DFT results

Crystal	Symmetry	Functional	Heat of formation [eV atom⁻¹]
CaSn2Sb2Te	P4/nmm	DFT-r2SCAN	-0.6